[r²SCAN with HSE06 band edges] type-II clathrate Ge [Fd-3m], Ga on Ge's site, site 96g at 0.07 0.07 0.37, in the growth that favours it most: formation energy with Fermi level in mid gap = 0.54 eV
[r²SCAN+rVV10 with HSE06 band edges] AgBaTeF [P4/nmm], vanadium-for-Ag substitution, in the growth regime where the defect forms most readily: formation energy with Fermi level in mid gap = 1.43 eV
[r²SCAN with HSE06 band edges] Sr3CoC3N3 [P63/m], O-for-N substitution, in the growth regime where the defect forms most readily: formation energy with Fermi level at valence band top (charge +1) = 1.61 eV, formation energy with Fermi level at valence band top (charge -1) = 3.84 eV
[r2SCAN] CaAl2Se2S2 [Cccm], (011) surface, ending in SeS over Al, from the bulk band edges: ionization energy = 6.77 eV
[r²SCAN+rVV10 with HSE06 band edges] PdGeSeS2 [C2/m], Gd-for-Pd substitution: zero phonon line (hole capture at charge 0) = 1.64 eV, relaxation energy (hole capture at charge 0) = 0.42 eV, emission peak if radiative (hole capture at charge 0) = 1.22 eV, emission width at 300 K (hole capture at charge 0) = 0.35 eV
[r²SCAN+rVV10 with HSE06 band edges] CdZnTe2 [P3m1], Li on Cd's site: transition level above valence band (0/-1) = 0.08 eV, transition level below conduction band (0/-1) = 1.61 eV
[r2SCAN] HgZn3S4 (mercury zinc sulfide) [Pmn21], (010) surface, outermost layer Zn2S2, subsurface S: surface energy = 0.46 J/m²
[HSE06] sinoite (disilicon dinitride oxide), defect pair of O on the N site and a Si vacancy (remark: O_N–v_Si can rearrange into a lower defect; shallow levels aren't counted): highest stable charge = 1 e
[r²SCAN with HSE06 band edges] Ca2GeSiN4 [I-4], La-for-Ca substitution, site 2a: 0 0 0 (remark: further charges may be stable): transition level above valence band (+1/-1) = 3.88 eV, transition level below conduction band (+1/-1) = 1.12 eV, transition level above valence band (-1/-3) = 4.26 eV, transition level below conduction band (-1/-3) = 0.75 eV
[r²SCAN with HSE06 band edges] majindeite (Mo3Mg2O8), Cl-for-O substitution, under growth conditions most conducive to the defect, on the 2a site at (0, 0, 0.08) (remark: further charges may be stable): formation energy with Fermi level in mid gap = 0.36 eV
[r2SCAN] cobalt mononitride(110) surface [F-43m], outermost layer half a plane of CoN, subsurface CoN: work function = 5.02 eV
[r2SCAN] Na-Ag compound NaAg2 [Fd-3m], (111) surface, outermost layer half a plane of Ag, subsurface Na: outer atoms move out from slab middle (Ag) = -0.05 Å